Simulation summary

## clean CoSi₂(111) (Si-Co-Si trilayer at the surface) after uptake of 3.6 I/nm², removal of one surface atom as CoI(g), A = 1.10 nm² per surface cell
rev-vdW-DF2//r2SCAN+rVV10 results
remark: not checked against measurements; an upper bound
ΔE_rem (minimum over sites found, any ligands supplied by the surface): 6.38 eV

## C(100)-(2×1):H diamond, singly H-terminated dimer atoms, removal of one surface atom as CH(g), A = 1.01 nm² per surface cell
r2SCAN+rVV10 results
remark: not checked against measurements; an upper bound
ΔE_rem (minimum over sites found, any ligands supplied by the surface): 10.74 eV

## hydroxylated monoclinic ZrO2(001), with 7.5 bridging OH per nm², after adsorbing 3.7 HF per nm², removal of one surface atom as H2O(g), 1.07 nm² cell
RPBE//r2SCAN+rVV10 results
remark: not checked against measurements; an upper bound
ΔE_rem (minimum over sites found, any ligands supplied by the surface): 0.45 eV

## InP(110) surface carrying 12.2 adsorbed oxygen atoms per nm², with no adsorbates beforehand, removal of one surface atom as InO(g), A = 1.47 nm² per surface cell
r2SCAN+rVV10 results
remark: not checked against measurements; a rebuilt layer, which a real surface needn't reach; an upper bound
ΔE_rem (minimum over sites found, any ligands supplied by the surface): 5.36 eV

## Cl-capped Ge(111) (Cl:Ge = 1:1 in the top layer) carrying 2.4 adsorbed O per nm², removal of one surface atom as GeO(g), A = 1.25 nm² per surface cell
RPBE//r2SCAN+rVV10 results
remark: not checked against measurements; a rebuilt layer, which a real surface needn't reach; an upper bound
ΔE_rem (minimum over sites found, any ligands supplied by the surface): 0.84 eV

## clean 4H-SiC(112̄0) after uptake of 0.9 HCl/nm², removal of one surface atom as SiCl(g), A = 1.07 nm² per surface cell
RPBE//r2SCAN+rVV10 results
remark: not checked against measurements; an upper bound
ΔE_rem (minimum over sites found, any ligands supplied by the surface): 7.28 eV

## initially unpassivated, dimerized silicon (100) in the buckled p(2×2) structure, after taking up 5.1 HBr per nm² by adsorption, removal of one surface atom as SiBr2(g), A = 1.18 nm² per surface cell
RPBE//r2SCAN+rVV10 results
remark: not checked against measurements; a rebuilt layer, which a real surface needn't reach; an upper bound
ΔE_rem (minimum over sites found, any ligands supplied by the surface): 0.93 eV

## O-covered Pd(111) at a coverage of 15.3 O atoms/nm², starting from the clean surface, removal of one surface atom as PdO(g), A = 0.79 nm² per surface cell
r2SCAN+rVV10 results
remark: not checked against measurements; a rebuilt layer, which a real surface needn't reach; an upper bound; its electronic state is in doubt; r2SCAN+rVV10's magnetism here may be an artefact
ΔE_rem (minimum over sites found, any ligands supplied by the surface): 5.62 eV

## α-quartz SiO2(10-10) with 7.6 vicinal silanols per nm², after replacing 5.3 OH per nm² by F, removal of one surface atom as SiF4(g), A = 1.31 nm² per surface cell
rev-vdW-DF2//r2SCAN+rVV10 results
remark: not checked against measurements; an upper bound
ΔE_rem (minimum over sites found, any ligands supplied by the surface): 4.68 eV

## initially bare Rh(111), after adsorbing 4.0 I per nm², removal of one surface atom as RhI3(g), 0.75 nm² cell
RPBE//r2SCAN+rVV10 results
remark: not checked against measurements; an upper bound; its electronic state is in doubt; r2SCAN+rVV10's magnetism here may be an artefact
ΔE_rem (minimum over sites found, any ligands supplied by the surface): 6.38 eV

## O-covered (5.1 per nm²) rearranged C54-TiSi₂(001), starting from the bare surface, removal of one surface atom as Ti(g), A = 1.57 nm² per surface cell
RPBE//r2SCAN+rVV10 results
remark: not checked against measurements; a rebuilt layer, which a real surface needn't reach; an upper bound
ΔE_rem (minimum over sites found, any ligands supplied by the surface): 6.44 eV

## initially uncovered monoclinic-phase HfO₂ (1̄11) facet following adsorption of 5.3 HCl per square nanometre, removal of one surface atom as HfCl4(g), A = 1.31 nm² per surface cell
r2SCAN+rVV10 results
remark: not checked against measurements; a rebuilt layer, which a real surface needn't reach; an upper bound
ΔE_rem (minimum over sites found, any ligands supplied by the surface): 6.97 eV

## H-covered Ag(111) at a coverage of 10.4 H atoms/nm², starting from the clean surface, removal of one surface atom as Ag(g), A = 0.86 nm² per surface cell
rev-vdW-DF2//r2SCAN+rVV10 results
remark: not checked against measurements; an upper bound
ΔE_rem (minimum over sites found, any ligands supplied by the surface): 3.31 eV

## initially bare (111)-oriented Cu₂O after a surface uptake of 7.3 × 10¹⁴ HCl/cm², removal of one surface atom as CuCl(g), A = 1.24 nm² per surface cell
HSE06//r2SCAN+rVV10 results
remark: not checked against measurements; a rebuilt layer, which a real surface needn't reach; an upper bound
ΔE_rem (minimum over sites found, any ligands supplied by the surface): 2.31 eV

## ZrN(100) surface carrying 4.8 adsorbed iodine atoms per nm², with no adsorbates beforehand, removal of one surface atom as ZrI(g), A = 0.84 nm² per surface cell
rev-vdW-DF2//r2SCAN+rVV10 results
remark: not checked against measurements; an upper bound
ΔE_rem (minimum over sites found, any ligands supplied by the surface): 8.86 eV

## F-bearing a-Al₂O₃ in a rearranged geometry after 1:2 exchange of O for F at 3.6 O sites/nm², removal of one surface atom as AlF3(g), A = 1.11 nm² per surface cell
r2SCAN+rVV10 results
remark: not checked against measurements; a rebuilt layer, which a real surface needn't reach; an upper bound; one patch of a glass that a learned potential made
ΔE_rem (minimum over sites found, any ligands supplied by the surface): 5.47 eV